Calculated properties

an extra O atom in amorphous Mo36Si18N46, in one cell, at the most stable site, with nearby atoms Si 1.67, Mo 2.14, Mo 2.16, Mo 2.46 Å away, without zero-point energy
functional: RPBE on rescaled r2SCAN geometries
remark: not checked against measurements; a most stable site has a host atom moved to another place, and a lower one may have been missed; a learned potential made the glass
solution energy per atom at the most stable site relative to triplet O₂ gas: -3.02 eV

one additional F atom incorporated in an amorphous Ta₅₀N₃₂O₁₈ matrix, one supercell, lowest-energy site, Ta at 2.13 and 2.14 Å and N at 2.46 Å, without ZPE
functional: PBEsol on rescaled r2SCAN geometries
remark: not checked against measurements; a cell of the glass isn't fully settled; a learned potential made the glass
ΔE_sol per atom from F₂(g) at the lowest-energy site: -4.61 eV

one additional F atom incorporated in an amorphous W₄N matrix, most favorable site in a single supercell, 2.08, 2.10 and 2.24 Å from nearby W atoms, zero-point energy not included
functional: PBEsol on rescaled r2SCAN geometries
remark: not checked against measurements; the glass itself settled at a site, which makes this unsure; a most stable site has a host atom moved to another place, and a lower one may have been missed; a learned potential made the glass
ΔE_sol per atom from F₂(g) at the lowest-energy site: -1.82 eV

an extra H atom in amorphous Ti47N33O20, in one cell, at the most stable site, with nearby atoms Ti 1.80, Ti 1.82, Ti 1.93 Å away, without zero-point energy
functional: RPBE on rescaled r2SCAN geometries
remark: not checked against measurements; a learned potential made the glass
ΔE_sol per atom from H₂(g) at the lowest-energy site: -0.25 eV

one additional F atom incorporated in an amorphous Ir₄₅Ta₅₅ matrix, most favorable site in a single supercell, 2.08, 2.13 and 2.17 Å from nearby Ta atoms, zero-point energy not included
functional: r²SCAN
remark: not checked against measurements; a site's energy may be too low, if the glass itself settled; a most stable site has a host atom moved to another place, and a lower one may have been missed; the search's rougher settings may have chosen the wrong site or path; a learned potential made the glass
ΔE_sol per atom from F₂(g) at the lowest-energy site: -2.80 eV

one additional Ar atom incorporated in an amorphous Ta₂N matrix, in one cell, at the most stable site, with nearby atoms Ta 2.55, N 2.60, Ta 2.64, N 2.65, Ta 2.69, N 2.73, N 2.80, Ta 3.01, Ta 3.05, Ta 3.20 Å away, without zero-point energy
functional: r²SCAN
remark: not checked against measurements; a most stable site has a host atom moved to another place, and a lower one may have been missed; a learned potential made the glass
minimum solution energy per Ar atom, referenced to gaseous Ar: 3.92 eV

an extra C atom in amorphous W64B20N16, in one cell, at the most stable site, with nearby atoms B 1.63, W 2.22, W 2.23, W 2.28, W 2.32, W 2.33, W 2.33 Å away, without zero-point energy
functional: RPBE on rescaled r2SCAN geometries
remark: not checked against measurements; a site's energy may be too low, if the glass itself settled; a most stable site has a host atom moved to another place, and a lower one may have been missed; a learned potential made the glass
solution energy per atom at the lowest-energy site, referenced to diamond: -0.29 eV